Calculated properties

## perovskite cadmium titanate [Pnma]
LDA results
remark: doubtful: it includes the strain energy of another functional's geometry
energy difference ΔE with respect to the Imma phase: -12.23 meV per atom

## Ca3GeS [Pm-3m]
r²SCAN+SOC results
remark: doubtful: it includes the strain energy of another functional's geometry
energy difference ΔE with respect to the Imma phase: 178.4 meV per atom

## strontium stannate [Cmcm]
PBE results
energy difference ΔE with respect to the Imma phase: 45.43 meV per atom

## tetragonal barium metaplumbate [I4/mcm]
MACE-MPA-0 (machine-learned potential) results
energy difference ΔE with respect to the Imma phase: 1.50 meV per atom

## LaTiNO2 [Pmma]
PBEsol results
energy difference ΔE with respect to the Imma phase: -12.01 meV per atom

## lanthanum aluminate [I4/mcm]
PET-OMat-S (machine-learned potential) results
energy difference ΔE with respect to the Imma phase: 0.63 meV per atom

## magnesium tin oxide MgSn2O4 [C2/m]
LDA results
energy difference ΔE with respect to the Imma phase: 36.22 meV per atom